gas-phase protolysis TiCpCl3 + HCOOH → Ti(HCOO)Cl3 + CpH; ωB97X-D3(BJ); newly formed Ti–O bond distance in product 1: 2.00 Å; MBO(Ti–O) for the new bond in the first product: 1.17; first product's Hirshfeld charge on titanium: 0.47 e; H–C internuclear separation for the new bond in the second-listed product: 1.11 Å; MBO of the newly formed H–C bond in product 2: 0.92